An ordered monolayer of the thiol C6H6S (R-SH → RS* + ½ H2, R = phenyl) on bare Ir(111) surface (3.93 molecules/nm², 2 per cell) was studied in rev-vdW-DF2 (remark: not checked against measurements; a thicker slab probably binds a little more strongly), where its grafting energy per molecule from the vapour onto the ungrafted surface (favourable when negative) equals -1.94 eV and its reaction energy per unit area relative to the uncoated surface and gas-phase molecules (negative = favorable) equals -7.6 eV/nm². Within rev-vdW-DF2, an ordered monolayer of the carboxylic acid C12H25NO2 (R-COOH → RCOO* + H*, R = 11-aminoundecyl, H* on a surface anion) on bare monoclinic ZrO2(-111) substrate (2.25 molecules/nm², 1 per cell) (remark: not checked against measurements) is found to have a grafting energy per molecule from the vapour onto the ungrafted surface (favourable when negative) of -3.20 eV and a reaction energy per unit area relative to the uncoated surface and gas-phase molecules (negative = favorable) of -7.2 eV/nm².